Sc4NiCu2Ga (R-3m) by r²SCAN+rVV10 => formation energy -0.45 eV/atom
magnesium aluminum selenide (Mg₂Al₂Se₅) (P3̄m1, No. 164), In(Al), 1/8 substitution by HSE06+D3(BJ) (remark: doubtful: it includes the strain energy of another functional's geometry) => substitution energy 0.86 eV
Mg-La-Pd-In compound Mg₃La₃Pd₂In (P6̄2m, No. 189), (101̄0) surface plane, 13.0 Å slab by DFT (r2SCAN) => density of states within about 0.2 eV of the Fermi level 0.801 states/eV per atom
palladium hafnium silicide (Pd₂Hf₃Si₄) (C2/m, No. 12) by DFT (LDA) (remark: doubtful: it includes the strain energy of another functional's geometry) => formation energy -0.81 eV/atom